{"compound": "cubic SrF2", "space_group": "No. 225", "method": "r2SCAN+rVV10", "calculated E_gap [eV]": 7.52}
{"compound": "NaSrSb", "space_group": "Pnma", "method": "G0W0 with spin-orbit coupling", "calculated E_gap [eV]": 1.99}
{"compound": "RbNdTa2O6", "space_group": "No. 14", "method": "DFT (r2SCAN)", "remark": "4f levels left out", "calculated E_gap [eV]": 0.00}
{"compound": "MgSe", "space_group": "No. 93", "experiment": "MgSe (zinc blende, F-43m): band gap = 4.05 eV (300 K)", "method": "DD-RSH-CAM with spin-orbit coupling", "calculated E_gap [eV]": 3.55}